Simulation summary

formula & case & method & remark & result \\
\hline
C replacing O in a stack of amorphous HfO2 and amorphous SiO2 between TiN(001) electrodes, O excess 1.7 nm⁻² & 10.6 Å from the electrode's outer plane at interface 1 (with the amorphous HfO2) and 1.6 Å from the boundary between the oxides, in the amorphous HfO2, at a site bonded to 3 Hf, 8.6×10¹³ per cm² & LAK & one site in one model & defect charge state with EF aligned to the electrode Fermi level -2 e; Bader charge transfer from defect to electrode, in electrons gained by the electrode -0.96; qB(C), the net Bader charge -1.98 e \\
Al-for-Hf substitution in a monoclinic HfO2(010) stack with Mo(110) electrodes on both sides & 8.2 Å from the electrode's outer plane at interface 1, in the monoclinic HfO2, at a site bonded to 7 O, 9.4×10¹³ per cm² & LAK & one site in one model & defect charge state with EF aligned to the electrode Fermi level -1 e; Bader charge transfer from defect to electrode, in electrons gained by the electrode -0.26; qB(Al), the net Bader charge 2.60 e \\